near-interface V_Al, SiO$_2$ on the polar faces of Al$_{0.25}$Ga$_{0.75}$N, 5.9 Å into the Al0.25Ga0.75N from interface 1, the metal face, (0001), of Al0.25Ga0.75N against SiO2, at a site bonded to 4 N by HSE06 (remark: one site in one model; the defect moves or rebonds away from this site) -> net spin polarization N↑ − N↓ in charge state +3 0.00 μB, shortest N-N distance across the vacancy in charge state +3 1.27 Å